{"formula": "aqueous [InF2(H2O)4]⁺", "case": "octahedral, singlet", "xc": "ωB97M-V/SMD//B3LYP-D4 with no outer waters", "remark": "a structure keeps a stray imaginary mode", "Wiberg bond order from In to F": 0.46, "Wiberg bond order from In to water": 0.28}